Computed values

Compound  Symmetry  Case  Method  Remark  Highest zone-center phonon frequency [cm⁻¹]
CsRbV2N4  F-43m  +2% uniaxial strain along [110], other dimensions held  DFT (PBEsol)  without LO-TO splitting  1024